DFT results

Q: What does r2SCAN give for orthorhombic RuGa2 in Fddd (-2% (100) biaxial strain)?
A: The longest Ru–neighbour distance in the first coordination sphere is 2.757 Å and the relative change in the (100) interplanar spacing is 1.392 %.